DFT results

SnF4 (001), ligand transfer F* + HCl → Cl* + HF, which hands Cl to a top Sn atom (originally bonded to 6 F), 1.65 nm² supercell by r²SCAN+rVV10 → new chlorine–tin bond length in the product 2.27 Å